First-principles data

HSE06 on r²SCAN geometries gives an O atom (bonded to 1 In and 2 Ga; 2.86 Å from the defect) at interstitial H (charge -1; as a hydroxyl; nearest metals In at 2.4 Å, Ga at 2.6 Å, In at 2.8 Å, Ga at 3.1 Å and Ga at 3.3 Å) in amorphous In-Ga oxide (In:Ga = 1:1) (remark: such values missed their lab check; a learned potential made the glass; metals trap two of the electrons, and in HSE06 such forms are almost never as stable as charge +1) a ¹⁷O quadrupolar coupling constant C_Q of 3.99 MHz.